CsRbSeF6 in P3m1 by HSE06 -> electron effective mass 1.51 m_0
LiAgGa2Se4 in I-42m by PBEsol -> electron effective mass 0.13 m_0
half-Heusler TiCoSb in F-43m, +0.75% biaxial strain in the (001) plane by AM05 (remark: doubtful) -> electron effective mass 2.19 m_0
LiAl2NbO6 in R3 by r²SCAN -> electron effective mass 2.50 m_0
BiNbO4 in C2/c by r²SCAN -> electron effective mass 1.17 m_0
Na2ZrBr6 in Fm-3m by rev-vdW-DF2 (remark: doubtful) -> electron effective mass 1.30 m_0
Zn2SnGeN4 in Pc by r²SCAN -> electron effective mass 0.14 m_0
Pb5Hg2S6Se in Imm2 by PBEsol (remark: doubtful) -> electron effective mass 0.69 m_0